PBEsol ΔSCF on r²SCAN geometries predicts that C on P's site next to interstitial H in zinc-blende InP in F-43m (charge 0, atom: P with 4 In at 2.50 to 2.59 Å, 3.6 Å from the defect) (remark: such values missed their lab check, which had only other elements; one k-point can split like atoms by about 0.3 eV) has a core-level P 2p binding-energy shift (relative to the perfect crystal) of 0.18 eV.